Calculations on P_O (5-fold site) in BaO3 (#41) (dopant: P, 16.7%) with HSE06 yield a unit cell dimension a of 6.613 Å, a lattice parameter b of 6.717 Å, a length of lattice vector c of 6.792 Å, a mean distance between the dopant and its 2 nearest neighbours of 1.569 Å and a change in cell volume per atom of 10.96 %. With r2SCAN, we obtain for Sn3Te2S2 (#2) a unit cell dimension a of 4.100 Å, a lattice parameter b of 6.948 Å and a length of lattice vector c of 7.890 Å. Calculations on Pd9MnNb2 (#123) with r2SCAN yield a unit cell dimension a of 3.928 Å and a length of lattice vector c of 11.81 Å. With r2SCAN, we obtain for O substituting for N (site 2 of 2) in B5N4P (Imm2) (1 in 20) a unit cell dimension a of 2.708 Å, a lattice parameter b of 13.64 Å, a length of lattice vector c of 3.792 Å, a mean distance between the dopant and its 4 nearest neighbours of 1.755 Å and a change in cell volume per atom of 0.728 %. Calculations on Ta2NbSi2 (P4/mbm) with r2SCAN yield a unit cell dimension a of 6.699 Å, a length of lattice vector c of 3.506 Å, a density of 10.79 g cm⁻³, a mean nearest-neighbour (NN) spacing of 2.534 Å and a separation of the closest pair of atoms of 2.421 Å. With r2SCAN, we obtain for Hg2Cd2SeTe3 (#25) a unit cell dimension a of 4.577 Å, a lattice parameter b of 9.150 Å and a length of lattice vector c of 6.439 Å. With r2SCAN, we obtain for Nb3SiN (Cmcm) a unit cell dimension a of 3.317 Å, a lattice parameter b of 10.40 Å, a length of lattice vector c of 8.175 Å, a density of 7.559 g cm⁻³, a mean nearest-neighbour (NN) spacing of 2.257 Å and a separation of the closest pair of atoms of 2.133 Å. Calculations on HfCuInSe3 (#63) with r2SCAN yield a unit cell dimension a of 3.827 Å, a lattice parameter b of 14.46 Å and a length of lattice vector c of 10.12 Å. With r2SCAN, we obtain for As_Sb (site 1 of 3) in In8P5Sb3 (#6) (1 of 6 replaced) a unit cell dimension a of 8.681 Å, a lattice parameter b of 4.326 Å, a length of lattice vector c of 12.23 Å, a mean distance between the dopant and its 4 nearest neighbours of 2.626 Å and a change in cell volume per atom of -1.431 %. With PBEsol, we obtain for Zn_Pd (site 2 of 3) in Sn3InPd4Ba2 (#21) (1 of 12 replaced) a unit cell dimension a of 6.665 Å, a lattice parameter b of 6.677 Å, a length of lattice vector c of 10.69 Å, a mean distance between the dopant and its 4 nearest neighbours of 2.702 Å and a change in cell volume per atom of 0.170 %. Calculations on Ga3Al5As8 (Cm) with r2SCAN yield a unit cell dimension a of 13.90 Å, a lattice parameter b of 8.026 Å and a length of lattice vector c of 6.950 Å. With r2SCAN, we obtain for Ir_Rh in Rh2Mn3Se8 (#12) (1 of 4 replaced) (remark: not the ground state) a unit cell dimension a of 12.62 Å, a lattice parameter b of 7.299 Å, a length of lattice vector c of 6.539 Å, a mean distance between the dopant and its 6 nearest neighbours of 2.504 Å and a change in cell volume per atom of 0.300 %. With r2SCAN, we obtain for P substituting for Si (site 2 of 6) in GeSi3C3Sn (P3m1) (16.7% P) a unit cell dimension a of 3.411 Å, a length of lattice vector c of 22.51 Å, a mean distance between the dopant and its 3 nearest neighbours of 2.013 Å and a change in cell volume per atom of 0.699 %. Calculations on Ni2Co3Rh (#156) with PBEsol yield a unit cell dimension a of 2.526 Å, a length of lattice vector c of 12.05 Å, a density of 9.897 g cm⁻³, a mean nearest-neighbour (NN) spacing of 2.453 Å and a separation of the closest pair of atoms of 2.431 Å. Calculations on Ga4In3As2Sb5 (#1) with r2SCAN yield a unit cell dimension a of 4.367 Å, a lattice parameter b of 9.773 Å and a length of lattice vector c of 10.71 Å. Calculations on Ga2In3SbAs4 (#8) with r2SCAN yield a unit cell dimension a of 14.15 Å, a lattice parameter b of 4.250 Å, a length of lattice vector c of 10.43 Å, a density of 5.513 g cm⁻³, a mean nearest-neighbour (NN) spacing of 2.541 Å and a ∠(a, c) of the conventional cell of 119.6 deg.